Simulation summary

Compound, Symmetry, Case, Functional, Remark, Result
Al5PAs2Sb2, Imm2, -, PBEsol, -, lowest zone-center optical phonon frequency (negative if imaginary) 57.32 cm⁻¹
BaPdZn2, R-3m, in the unit cell of BaCuZn2, r2SCAN, -, lowest zone-center optical phonon frequency (negative if imaginary) 51.72 cm⁻¹
Au3In, Pmmn, -3% uniaxial strain along [001], r2SCAN, -, lowest zone-center optical phonon frequency (negative if imaginary) 45.89 cm⁻¹
ZrHfS3Te, P3m1, under biaxial strain of -1% in the (0001) plane, rVV10, -, lowest zone-center optical phonon frequency (negative if imaginary) 17.47 cm⁻¹
La2Ag2O5, C2/m, at 8 GPa, PET-OMAD-S (machine-learned potential), -, lowest zone-center optical phonon frequency (negative if imaginary) 70.50 cm⁻¹
CdZr2N, R-3m, -, PET-OMat-S (machine-learned potential), -, lowest zone-center optical phonon frequency (negative if imaginary) 84.43 cm⁻¹
BSeCl, Amm2, uniaxial strain ∥ [010]: +1%, PET-OMAD-S+D3(BJ) (machine-learned potential), doubtful: it relaxed to a cell whose proportions differ from the given one's by over 8%, lowest zone-center optical phonon frequency (negative if imaginary) 67.19 cm⁻¹
Sr2Sn4Te5S, C2/m, -, MACE-MPA-0 (machine-learned potential), -, lowest zone-center optical phonon frequency (negative if imaginary) -63.53 cm⁻¹
MgZn2F6, P-31m, at 8 GPa, r2SCAN, -, "lowest zone-center optical phonon frequency (negative if imaginary) 60.24 cm⁻¹; orientationally averaged electronic relative permittivity ε_r,∞ 2.284; long-wavelength refractive index n_∞ averaged over polarisation directions 1.511"
ZnPb5Se6, C2/m, -, r2SCAN, -, lowest zone-center optical phonon frequency (negative if imaginary) -76.93 cm⁻¹
Ti3PbB, Pm-3m, -, optB88-vdW, -, lowest zone-center optical phonon frequency (negative if imaginary) 130.6 cm⁻¹
ilmenite ZnSnO3, -, "uniaxially strained by +3.6% along [0001], zero transverse strain", HISS, -, lowest zone-center optical phonon frequency (negative if imaginary) 98.75 cm⁻¹
SrRh3Ga2, P6/mmm, -, r2SCAN, -, lowest zone-center optical phonon frequency (negative if imaginary) 57.38 cm⁻¹
cubic perovskite BaMoO3, Pm-3m, -3% uniaxial strain along [111], PBEsol, -, lowest zone-center optical phonon frequency (negative if imaginary) 133.9 cm⁻¹
Sr2Sc2O5, C2/m, pressure: 2.5 GPa, PBEsol, -, "lowest zone-center optical phonon frequency (negative if imaginary) 118.0 cm⁻¹; orientationally averaged electronic relative permittivity ε_r,∞ 4.306; long-wavelength refractive index n_∞ averaged over polarisation directions 2.075"
Mn3Ir, Pm-3n, -, PBEsol, not the ground state, lowest zone-center optical phonon frequency (negative if imaginary) 103.1 cm⁻¹